DFT results

MgWN2 (P63/mmc) by r2SCAN+rVV10 => modulus of rigidity (G) 219 GPa, Young's modulus of elasticity 522 GPa
Sr2Rh3 (Cmce, No. 64) by r²SCAN => E_f -0.3 eV/atom
CaZr20Nb6N27 (R-3m) by r²SCAN => net magnetic moment μ 0.0 μB per atom
SrYbBe4N4 (I422, No. 97) by HSE06 => calculated band gap 1.6 eV
InGa3Se5(01-13) surface (P3m1, No. 156) by r2SCAN+rVV10 (remark: may be polar) => surface energy γ 0.6 J/m²
LaRhPdP (Cmcm, No. 63) by r²SCAN => E_f -1.2 eV/atom
Y3CTe(110) surface (Pm-3m, No. 221) by r2SCAN+rVV10 (remark: perhaps lowered by a distortion) => surface energy γ 0.9 J/m²
Zr4Ge3As4Te (Pmm2, No. 25) by r²SCAN => net magnetic moment μ 0.0 μB per atom
CaZrS3 (R-3) by r²SCAN => E_f -2.0 eV/atom
SrCu2O2 (I41/amd, No. 141) by HSE06 => calculated E_g^dir 3.19 eV, calculated SOC-corrected band gap 3.14 eV; vs expt.: band gap = 3.2 eV (p-type)
GeAs2O7 (C2, No. 5) by r2SCAN+rVV10 => interband spacing to the next-higher band at the electron band edge 3.80 eV, minimum energy spacing between the highest and second-highest valence bands near the band edge 0.31 eV, lowest hole effective mass in any crystal direction 1.62 m0, hole effective mass in the heaviest direction 14.45 m0, depth of the highest opposite-spin valence state below the valence band maximum 0.00 eV, energy separation between the highest and second-highest valence bands at the VBM k-point 0.51 eV
Ti2Ta2O9 (Cmmm) by r2SCAN+U => average volume per atom 13 Å³/atom